boron grain-boundary diffusion along the CSL Σ5 (210)[001] symmetric tilt boundary in face-centred cubic copper | DFT-PBEsol (remark: the same calculation in r2SCAN missed its lab check) | E_seg relative to the most stable bulk Cu site (negative = bound): -1.68 eV